[HSE06-D3(BJ)//r2SCAN+rVV10] 4H-SiC(0001) with a monolayer of H (one on each outermost Si atom), etch step (*C)3SiH + NF2(g) → (*C)3Si• + NHF2(g) (NF2• taking H), cell area 0.98 nm² (remark: this method missed its lab check on barriers; on the hexagonally stacked one of this polytype's two terraces; semilocal DFT tends to lower or remove radicals' barriers): activation barrier relative to the adsorbed reactants = 0.79 eV, relative TS energy (separated reactants = 0) = 0.69 eV, reverse barrier from the adsorbed products = 0.25 eV, effective barrier (largest energy rise from an earlier to a later state along the pathway, including desorption) = 0.79 eV
[r²SCAN] diamond cubic Si, Au at a substitutional site adjacent to B at a substitutional site, charge 0, Cs but nearly C3v symmetry, local vibrational mode: the 2nd highest of 2 (remark: the ground state's spin is unsure; a nearby empty level may soften the modes too much; another spin is lower in r2SCAN): harmonic frequency = 609 cm-1, ω_harm (64-site cell, 1 k-point) = 637 cm-1, ω_harm (defect B: ¹¹B → ¹⁰B) = 631 cm-1, harmonic vibrational frequency with silicon-30 substituted for silicon-28 at a site 2.06 Å from the defect's boron atom = 606 cm-1
[transition-state theory on PBEsol with r2SCAN+rVV10's prefactor] isolated Ru adatom on Cu(111) with 25% Pb in the top layer (remark: not checked against measurements; the adatom is metastable, as it's lower once it enters or rearranges the surface; functionals disagree on its spin; the added element's arrangement is assumed; the prefactor is assumed, and may be tenfold off): k_ex per path, adatom ↔ surface atom (T = 25 °C) = 2.9e-08 s⁻¹, k_ex per path, adatom ↔ surface atom (T = 100 °C) = 0.00030 s⁻¹, k_ex per path, adatom ↔ surface atom (T = 250 °C) = 11 s⁻¹, k_ex per path, adatom ↔ surface atom (T = 400 °C) = 3800 s⁻¹
[RPBE//rev-vdW-DF2] surface decomposition of HCHO* to CH2* + O* on the Al termination of θ-CuAl2(001) (remark: not checked against measurements): reaction energy relative to isolated adsorbed species, without coadsorbate interactions = -1.65 eV
[LAK on r2SCAN geometries] amorphous InGaZnO4 of low density (5.24 g/cm³), O atom (neighbours Ga at 1.84 Å (which has 4 O), Zn at 1.92 Å (4 O), In at 2.33 Å (4 O); 3.23 Å from the defect) at an O vacancy (charge +1; the missing O was bonded to 1 In, 1 Ga and 2 Zn; nearest metals In at 1.9 Å, Zn at 2.3 Å, Zn at 2.4 Å, Ga at 2.7 Å and Zn at 3.6 Å) (remark: a learned potential made the glass; this form is never the stable one in HSE06): integrated s spin density within the atom's PAW sphere = 0.007 electrons, atomic p spin population (PAW sphere) = 0.067 electrons
[r2SCAN on HSE06 geometries] Si2N2O (Cmc21), vacancy of N, charge +2, spin 1/2, about C1 symmetry, nucleus: N with 3 Si at 1.68 to 1.75 Å, 3.21 Å from the atom with the most spin (remark: this charge is never the stable one; in a test radical the isotropic part was over 25% off the all-electron value): a_iso(¹⁴N) = 12.9 MHz, ¹⁴N dipolar HFCC A_dip (A∥ = A_iso + 2A_dip) = 5.25 MHz
[LAK on r2SCAN geometries] Si3Ge (P-4m2) with Al on 3.12% of the Ge sites (3.8×10²⁰ cm⁻³), ordered alloy, periodic array of neutral dopants, at the undoped r2SCAN lattice, no spin-orbit coupling (remark: not checked against measurements): ε_v − ε_F for the undoped host with a jellium background at matched hole concentration = 0.182 eV
[transition-state theory on PBEsol with r2SCAN+rVV10's prefactor] individual Bi atom on the (111) surface of Ag (remark: the same calculation in r2SCAN+rVV10 missed its lab check on barriers; only a scale, as the barrier is under 3 kT): single-path hopping rate in the most favourable direction at 25 °C = 1e+11 s⁻¹, single-path hopping rate in the most favourable direction at 100 °C = 1.7e+11 s⁻¹, single-path hopping rate in the most favourable direction at 250 °C = 2.9e+11 s⁻¹, single-path hopping rate in the most favourable direction at 400 °C = 4e+11 s⁻¹
[PBEsol on r2SCAN+rVV10 geometries] shorted FeCAP made of (111)-oriented Pca21 Hf0.5Zr0.5O2 and Ru(0001) electrodes, 6 cation planes thick, ordered alloy, hcp Ru strained to fit the film, abrupt single-domain model, polarization counted from cubic fluorite, polarized from bottom to top, with one added O atom in the bottom electrode, one per 45 Å², neutral cell (remark: not checked against measurements): formation energy of the added O (relative to O2 at 0 K, uncorrected) = 0.43 eV
[r2SCAN+rVV10] HexSH adsorbed on amorphous SiO2 with 4.1 F per nm², non-dissociative adsorption, θ = 0.69 nm⁻² (remark: one small patch, and a learned potential made the glass; the surface is metastable, as it has a lower form): slab deformation energy = 0.03 eV, ΔE_def of the adsorbate = 0.02 eV, interaction energy between the distorted adsorbate and distorted surface = -0.69 eV, dispersion component of the adsorption energy from the nonlocal correlation functional = -0.50 eV
[ωB97M-V/C-PCM//B3LYP-D4] reaction between HCl and Y(OH)2(OSi(OH)3)(H2O) in water yielding Si(OH)4 and YCl(OH)2(H2O), solutes in molecular (undissociated) form, 1 M in pure water, implicit solvation only (remark: checked against only a few measurements): free-energy change ΔG from reactants to products at 25 °C = -66.2 kJ mol⁻¹
[r2SCAN+rVV10] SiH2Cl2 adsorbate on a clean RuAl(110) substrate, non-dissociative adsorption, θ = 1.00 nm⁻² (remark: at best metastable, as a reacted form is lower in r2SCAN+rVV10): slab deformation energy = 0.07 eV, ΔE_def of the adsorbate = 0.01 eV, interaction energy between the distorted adsorbate and distorted surface = -0.97 eV, dispersion component of the adsorption energy from the nonlocal correlation functional = -0.38 eV, change in zero-point energy upon adsorption = 0.02 eV, highest adsorbate harmonic frequency = 2273 cm-1
[r2SCAN+rVV10//rev-vdW-DF2] the reaction W((CH3)3CN)2(N(CH3)2)* → W((CH3)3CN)(N(CH3)2)* + (CH3)3CN* on Si-terminated tetragonal WSi2(112) (remark: this method puts whole depositions too far uphill): reaction energy relative to isolated adsorbed species, without coadsorbate interactions = -0.64 eV
[PBE0-D3(BJ)//ωB97X-D3(BJ)] gaseous GaMe2(NiPr2), name: (diisopropylamido)dimethylgallium: first vertical ionization energy = 7.43 eV
[r2SCAN+rVV10] (Ga, Y)-codoped w-AlN with Ga on 4.17% and Y on 4.17% of cation sites, fully relaxed Al44Ga2Y2N48 supercell, one special quasi-random structure: mean basal-plane Born effective charge of Al (⊥ c) = 2.55 e, average Born effective charge of Al, ∥ c = 2.70 e, mean basal-plane Born effective charge of Ga (⊥ c) = 2.57 e, average Born effective charge of Ga, ∥ c = 2.62 e, mean basal-plane Born effective charge of Y (⊥ c) = 3.16 e, average Born effective charge of Y, ∥ c = 3.33 e
[RPBE//r2SCAN+rVV10] (10-14) surface of CoCl2, reaction Co* + 2 Cl* + pyridine(g) → Co vacancy + CoCl2(py)(g) (py = pyridine) at a top Co atom (originally bonded to 5 Cl), 1.49 nm² supercell (remark: not checked against measurements): overall reaction energy, normalized per atom removed = -0.10 eV